First-principles data

compound, functional, energy from the start [eV]
"Si: silicon with 1 C, 1 P and 1 H added, and 1 Si removed, in charge state +2, structure 48bf93", r2SCAN, -2.52